compound	symmetry	system	theory	calculated VBM–CBM gap [eV]
Pb2SnTiO6	I4/m	(100) surface, 8.5 Å film	PBE	1.73